DFT results

Q: What does r2SCAN give for the rock-salt lead selenide (001) surface (space group Fm-3m, #225) (15.5 Å thick layer)?
A: The conduction band minimum below the vacuum level is 3.65 eV.
Measurements on PbSe (Fm-3m) find an electron affinity of 4.2 eV.

Task: estimate the r²SCAN+rVV10 result for the point defect Mg(Sb) in rhombohedral ScGeSbTe4 (space group R3m, #160) (on 1 of 4 sublattice sites).
Answer: DOS within ~0.4 eV of EF 0.112 states/eV per atom

Task: estimate the LAK result for trigonal VInC2 (space group P3m1, #156).
Answer: DOS within ~0.4 eV of EF 0.326 states/eV per atom

Task: estimate the PET-OMat-S (machine-learned potential) result for tetragonal CrNdSrO4 (space group I4mm, #107).
Answer: mean atomic volume 13.5 Å^3/atom

Q: What does PBEsol give for cubic B4SbAs3 (space group P-43m, #215)?
A: The ρ_calc is 5.516 g/cm3, the mean NN distance is 2.108 Å, the cell parameter a is 4.896 Å, the average distance between Sb and its 4 nearest neighbours is 2.201 Å and the average distance between As and its 4 nearest neighbours is 2.094 Å.

Task: estimate the MACE-MPA-0 (machine-learned potential) result for orthorhombic Ni2Co2WFe3 (space group Cmm2, #35).
Answer: ΔHf 0.02 eV per atom

Q: What does PBEsol give for the neutral point defect Va(Sn) in trigonal SnGe5Si2 (space group P3m1, #156) (supercell of 32 atoms)?
A: The DOS within ~0.4 eV of EF is 0.237 states/eV per atom.

Q: What does r2SCAN give for monoclinic Pd2Sb2TeSe (space group P21, #4)?
A: The ρ_calc is 7.992 g/cm3, the mean NN distance is 2.676 Å, the cell parameter a is 6.503 Å, the cell parameter along the b axis is 6.511 Å, the cell parameter along the c axis is 6.507 Å and the β (conventional cell) is 90.03 degrees.

Task: estimate the rev-vdW-DF2 result for rhombohedral CoSb2Te4 (space group R-3m, #166).
Answer: net spin moment 0.11 Bohr magnetons per atom

Task: estimate the LDA result for the neutral point defect Va(Te) (next to 1 Bi and 2 Sb) in a sheet of BiSbTe3 (supercell of 20 atoms).
Answer: conduction band minimum below the vacuum level 4.60 eV

Task: estimate the PBE result for hexagonal Zn5Sr (space group P6/mmm, #191) (remark: doubtful: it includes the strain energy of another functional's geometry).
Answer: ΔHf -0.20 eV per atom

Q: What does PBE give for the (110) surface of tetragonal LaAlGe (lanthanum aluminum germanide) (space group I41md, #109) (7.6 Å thick layer)?
A: The DOS within ~0.2 eV of EF is 0.478 states/eV per atom.

Q: What does GLLB-SC give for hexagonal WO2 (tungsten dioxide) (space group P63/mmc, #194)?
A: The calculated band gap is 1.71 eV.

Task: estimate the PBEsol result for the orthorhombic Ni3Ru (100) surface (space group Pmmn, #59) (6.2 Å thick layer).
Answer: DOS within ~0.2 eV of EF 1.826 states/eV per atom

Task: estimate the HSE06@PBE result for a neutral O interstitial in Ge3Si3N8 (space group C2) (28-atom cell).
Answer: calculated largest spacing between adjacent energy levels near the Fermi level 3.881 eV and calculated energy of the lowest unoccupied state relative to the highest occupied state 3.881 eV

Task: estimate the PBE result for monoclinic Al6NbHf (space group C2/m, #12).
Answer: DOS within ~0.2 eV of EF 0.273 states/eV per atom